r²SCAN run on Ag at the Σ5 (001) twist boundary in face-centred cubic Rh, most stable site, one solute atom per 0.72 nm² finished: shortest Ag-Rh distance from the solute = 2.78 Å, Bader charge of the Ag solute = 0.07 e, Voronoi volume of the Ag solute = 16.0 Å³